First-principles data

near-interface regular Ga–O bond, a-Al$_{2}$O$_{3}$ on a-In$_{3}$GaZn$_{2}$O$_{8}$, 0.4 Å into the amorphous Al2O3 from interface 1, total charge 0, reaction: Ga-O + H2O → Ga-OH + H-O; r2SCAN (remark: one path at one site in one model; may include a change elsewhere in the stack; the products have a lower arrangement; not checked against measurements); reverse barrier: 0.04 eV; reaction energy (final less initial state): 0.89 eV
freestanding HfO$_{2}$ membrane with (001) faces and 6 cation layers, derived from the monoclinic P21/c polymorph, 2×1 cell, bare, doped with 2 La for Hf and 1 O vacancy per 53 Å² cell, dopants in the second cation layer; r2SCAN+rVV10 (remark: not checked against measurements); solution energy (taking up hexagonal La2O3 and giving off monoclinic HfO2): 0.575 eV per La; change on doping in the vacuum-level step (face near the dopants minus far face): -1.09 eV
clean 2×1-reconstructed Si(001) surface, band of the Si-P stretch of PH2 bonded to Si (mixed with the skeletal bend at Si bonded to C, P and two Si; skeletal bend at CH bonded to three Si; one mode per cell) at the reacting site after the step PH3(g) → PH2* + H* (at the two atoms of one dimer (bare Si and bare C)), simulation cell of 2.4 nm²; PBEsol (remark: the product may have lower forms; less sure, as it couples to atoms that were held); harmonic wavenumber: 474 cm-1
OZn in No. 186, Br substituting for O at the I1 intrinsic stacking fault on (0001), net charge +1 e; HSE06 on r2SCAN geometries (remark: not checked against measurements); segregation energy (on the site nearest the fault plane, negative if bound, from the side of the polar fault on which the guest's energy is lower): -0.011 eV; segregation energy (on the lowest site near the fault, negative if bound, from the side of the polar fault on which the guest's energy is lower): -0.046 eV
bare Mo(110), C atom (bonded to 3 F and C) of intact adsorbed CF3COOH, coverage 0.89 per nm²; RPBE ΔSCF on r2SCAN+rVV10 geometries (remark: its lab check passed, but had no case like this); core-level C 1s binding energy (from the Fermi level, calibrated to one measured line): 291.38 eV
cyclo[CH(SiI$_{2}$)CHCHCHCH] on Si-terminated tetragonal MoSi$_{2}$(112); optB88-vdW//rev-vdW-DF2 (remark: the same calculation in rev-vdW-DF2 missed its lab check; the surface itself rearranges); formation energy (against HI(g), SiH4(g), CH4(g) and H2(g)): 1.87 eV
rock-salt phase of BeO, stress-free, space group Fm-3m, pseudocubic axes a ≤ b ≤ c, single domain at 0 K and fixed strain; LDA (remark: not checked against measurements; the rock-salt cell is probably only metastable; the soft mode is very sensitive to the pseudopotentials); permittivity between fields of ±1 MV/cm (along c): 167; polarization induced by 1 MV/cm (along c): 14.72 μC/cm²; energy density stored at 1 MV/cm (along c): 6.34 J/cm³
gaseous Sn(iPr)(NMe2)2, name: bis(dimethylamido)(isopropyl)tin; ωB97M-V without VV10//ωB97X-D3(BJ) (remark: not checked against measurements); mean static electronic polarizability: 24.2 Å³
isolated neutral S–Ag atom pair, lowest electronic state obtained, classical binary collision, repulsive part of the potential only, energy in the centre-of-mass frame; scalar-relativistic LDA (remark: not checked against measurements); momentum-transfer cross section (at 100 eV): 3.70 Å²; momentum-transfer cross section (at 300 eV): 2.33 Å²; momentum-transfer cross section (at 1000 eV): 1.24 Å²; momentum-transfer cross section (at 3000 eV): 0.603 Å²
reaction Ti(N(CH3)2)3Cp(g) + 2 SiH3N(CH3)2(g) → TiSi2(s) + 5 CH3NCH2(g) + 5/2 C2H4(g) + 3 H2(g); optB88-vdW//rev-vdW-DF2 (remark: this method missed its lab check, putting depositions too far uphill); electronic reaction energy: 7.14 eV; reaction free energy with each gas at 1 bar (200 °C): 1.29 eV; reaction free energy with each gas at 1 bar (300 °C): 0.22 eV; reaction free energy with each gas at 1 bar (400 °C): -0.86 eV
gas-phase dissociative ionization e⁻ + SiBr(NMe2)2 → SiBr(NMe2) + NMe2⁺ + 2 e⁻; ωB97M-V//ωB97X-D3(BJ) (remark: not checked against measurements; a ground state's spin is unsure; the ion is taken intact, though it has a lower isomer); thermochemical threshold energy at 0 K: 10.64 eV
amorphous phase of InGaZnO$_{4}$ (3 K/ps quench), O atom (bonded to 1 In and 3 Ga; 2.48 Å from the defect) at interstitial H (charge -1; as a hydroxyl; nearest metals Zn at 2.5 Å, Ga at 2.7 Å, Ga at 2.8 Å, Zn at 2.8 Å and In at 2.9 Å); LAK on r2SCAN geometries (remark: such values missed their lab check; a learned potential made the glass; metals trap two of the electrons, and in HSE06 such forms are almost never as stable as charge +1); quadrupole coupling C_Q of ¹⁷O: -2.84 MHz
molybdenite (MoS$_{2}$) in No. 194, Pt-for-Mo substitution; HSE06; highest stable charge: 0.00 e
tetragonal (P42/nmc) HfO2 with Y on 6.25% of the cation sites and compensating vacancies on 1.56% of the O sites, clamped to the polar phase's (111) plane at -1% biaxial strain, in its own lowest orientation, one quasi-random Hf30Y2O63 cell; LDA (remark: not checked against measurements; the tetragonal cell is distorted, and is tetragonal only on average); mean optical permittivity: 5.13
SiC in F-43m, antiphase boundary on (110), after sliding sideways from the ideal structure, with 2×10²⁰ free holes per cm³; HSE06 on r2SCAN geometries (remark: not checked against measurements; the cell has little or no gap); fault energy: 2100 mJ/m²
niobium-doped R3m InGaZnO$_{4}$ with a dopant concentration of 1.4×10²¹ cm⁻³ (11.1% of the zinc sites), crystalline, Ga and Zn in distinct layers, ordered neutral dopants, lattice constants fixed at pristine r2SCAN values, SOC neglected; TASK on r2SCAN geometries (remark: not checked against measurements); mean energy of the second-lowest majority-spin Nb d level in the conduction band (above the valence band edge): 5.86 eV; bottom of the second-lowest majority-spin Nb d level in the conduction band (above the valence band edge): 5.72 eV; top of the second-lowest majority-spin Nb d level in the conduction band (above the valence band edge): 5.94 eV; filling of the second-lowest majority-spin Nb d level in the conduction band: 0.0 %; share on Nb of the second-lowest majority-spin Nb d level in the conduction band: 59 %
gas-phase ligand exchange Ni(CH2CHCH2)Cp + Al(CH3)2Cl → NiCpCl + Al(CH2CHCH2)(CH3)2; ωB97X-D3(BJ); reaction entropy at 298 K and 1 bar: 16.2 J/(mol K); zero-point contribution to the reaction enthalpy: -2.7 kJ/mol
oxygen interstitial defect in amorphous In-Ga-Zn oxide of metal composition In:Ga:Zn = 3:1:1, at a site where it rests at charge 0 as a peroxide ion, with O bonded to In at 2.16 Å, In at 2.19 Å, and O bonded to In at 2.16 Å, In at 2.19 Å, Zn at 2.48 Å; HSE06 (relaxed in HSE06) (remark: a learned potential made the glass; not checked against measurements, and a related check on crystals missed; one site in one model); effective correlation energy U: -0.17 eV
gas-phase dissociative ionization e⁻ + SiH(OEt)2 → SiH(OEt)⁺ + OEt + 2 e⁻; r2SCAN-D4//ωB97X-D3(BJ) (remark: not checked against measurements; a structure keeps a stray imaginary mode); thermochemical threshold energy at 0 K: 11.41 eV
bare W(110), reaction Mo(NMe2)4 → Mo(NMe2)3* + NMe2* (Mo(NMe2)4 = tetrakis(dimethylamido)molybdenum) at a full inhibitor layer of acetylacetone (enol) (bound by Hacac → C5H7O2* + ½ H2; 2.7 per nm²), 1.48 nm² cell; optB88-vdW//r2SCAN+rVV10 (remark: not checked against measurements; a structure isn't fully relaxed; from a constrained structure, not a true saddle; its electronic state is in doubt; the inhibitors move aside, over an unknown barrier); transition-state energy (relative to the separated reactants): 4.86 eV; activation barrier (from the adsorbed state): 5.75 eV; shift of the transition-state energy by the inhibitor (inhibited less uninhibited surface, each at its best site): 9.03 eV
Gd-doped wurtzite AlN with Gd on 33.3% of cation sites, (0001) film, biaxial strain ε = -1%, one quasi-random cation arrangement in an Al$_{32}$Gd$_{16}$N$_{48}$ cell; r2SCAN (remark: not checked against measurements); longitudinal sound speed along c at open circuit: 6.98 km/s
α-cristobalite SiO2(101) with 4.9 single silanols per nm², etch step (*O)2TiF2 + HCl(g) → (*O)TiClF2 + *OH (HCl breaking the Ti-O back bond; once the site has reacted with 1 HF; Ti in place of the reacting Si atom; the site also has a dative bond to *OH), 1.63 nm² cell; HSE06-D3(BJ)//r2SCAN+rVV10 (remark: not checked against measurements; other bonds change too); reaction energy (from the separated reactants to the product, at the best site found): -0.24 eV
2H-MoS$_{2}$ (space group P63/mmc) doped with 2.3×10²¹ cm⁻³ niobium occupying 12.5% of the molybdenum sites, bulk layered host at its undoped r2SCAN+rVV10 lattice constants, regularly spaced neutral dopants, without spin-orbit effects; HSE06 on r2SCAN+rVV10 geometries (remark: not checked against measurements); Fermi level below the valence band edge (undoped host with as many holes in jellium): 0.745 eV
CTi in No. 225, V_Ti–B complex; RPBE on rescaled r2SCAN geometries (remark: not checked against measurements; the lone vacancy reconstructs, with host C displaced off the lattice sites); log10 of the vacancies per host atom needed to trap half of the B (100 °C): -34.0; log10 of the vacancies per host atom needed to trap half of the B (400 °C): -19.2; log10 of the vacancies per host atom needed to trap half of the B (800 °C): -12.3
F dopant at the O site of amorphous In-Ga-O with cation ratio In:Ga = 1:2, site: O, original first shell: 3 Ga at 1.90/1.90/1.97 Å + 1 In at 2.54 Å; HSE06 (relaxed in HSE06) (remark: a learned potential made the glass; not checked against measurements; one site in one model; includes a lasting rearrangement of the glass); transition level below conduction band (+1/-1): -0.93 eV
β-Cl$_{3}$Mo; rev-vdW-DF2 (remark: not checked against measurements; open d shells are described poorly without a U); harmonic enthalpy of formation at 298 K (from solid Mo and Cl2 gas at 1 bar): -1.047 eV/atom
wurtzite Al0.75Sc0.25N with Ga on 16.7% of the cation sites, (0001) film at -3% biaxial strain, one quasi-random Al28Sc12Ga8N48 cell, single domain; LDA (remark: the same calculation in r2SCAN+rVV10 missed its lab check); piezoelectric constant d33,f of a clamped film (along its normal): 3.94 pm/V
amorphous Al2O3 with 7.2 OH per nm², (dimethylamino)dimethyl(3,3,3-trifluoropropyl)silane adsorbed, 1.11 nm² cell, gas at 10 Pa; transition-state theory on ωB97M-V//r2SCAN+rVV10 (remark: not checked against measurements; one patch of a glass that a learned potential made; the slab has a lower form); log10 of the equilibrium fractional coverage by the intact molecule, ignoring reactions (250 °C): -3.0
the gas-phase dissociative ionization e⁻ + AlCl(OiPr) → Al(OiPr)⁺ + Cl + 2 e⁻; CCSD(T)//ωB97X-D3(BJ) (remark: not checked against measurements); thermochemical threshold energy at 0 K: 11.51 eV
one V atom on free-standing monolayer 1H-NbS2 with two S vacancies, one in each face and as close as they can be; RPBE on rev-vdW-DF2 geometries (remark: the same calculation in r2SCAN+rVV10 missed its lab check); energy relative to the free atom (at the transition state for passing through): -2.38 eV; energy relative to an adatom on the pristine sheet (at the transition state for passing through): 2.69 eV
F-43m InAs with [Cd_In] = 1.1×10²¹ cm⁻³ (6.25% of In sites), neutral dopants in a periodic supercell, lattice constants fixed at the undoped r2SCAN+rVV10 values, without SOC; TASK on r2SCAN geometries (remark: not checked against measurements); Fermi level below the valence band edge (undoped host with as many holes in jellium): 0.290 eV
gaseous RuF(OH), name: fluoro(hydroxo)ruthenium; B2GP-PLYP-D3(BJ)//ωB97X-D3(BJ) (remark: not checked against measurements; a ground state's spin is unsure); adiabatic ionization energy: 9.48 eV